Computed values

Crystal, Symmetry, Method, Remark, p-type doping limit above the VBM [eV], E_C − E_F at the n-type dopability limit [eV]
Zr3O3N2, Cm, r2SCAN with HSE06 band edges, -, 2.41, 1.46
monoclinic AlNbO4, -, r2SCAN with HSE06 band edges, only lower bounds, 2.08, -0.19